First-principles data

compound	symmetry	case	method	result
Nb4Cu3Rh	Pmmm, #47	-	DFT-PBEsol	electronic DOS in a window of about ±0.2 eV centered on the Fermi energy 0.764 states/eV per atom; Voigt–Reuss–Hill shear modulus 62.03 GPa; Young's modulus (Voigt–Reuss–Hill average) 168.3 GPa; ν (Hill average) 0.357; polycrystalline longitudinal sound velocity 5.437 km s⁻¹; isotropic aggregate VS 2.567 km s⁻¹
Ta4Mo3	I4/mmm	-1% uniaxial strain along [100]	r2SCAN-L	electronic DOS in a window of about ±0.2 eV centered on the Fermi energy 0.876 states/eV per atom; total energy per atom referenced to zero strain 1.094 meV per atom; uniaxial stress (+ tensile, − compressive) -2.201 GPa